Simulation summary

Formula; Space group; Theory; Average net Bader charge per Sr atom [e]; Average net Bader charge per Br atom [e]; Average net Bader charge per F atom [e]
matlockite-type SrBrF; P4/nmm; r2SCAN; 1.67; -0.80; -0.87